First-principles data

PBEsol on HSE06 geometries gives the mean line of the regular In atoms inside the amorphous InGaZnO4 in a stack of non-crystalline HfO2 layer over a non-crystalline InGaZnO4 underlayer (remark: one small model of the interface) a standard deviation of per-atom In 3d shifts in the initial-state approximation of 0.13 eV.